Task: estimate the r2SCAN+D3(BJ)-ATM result for ordered GaSe0.75S0.25 [No. 6].
Answer: E_rel (reference: Cm ordering, 39% unlike pairs) 0.190 meV/atom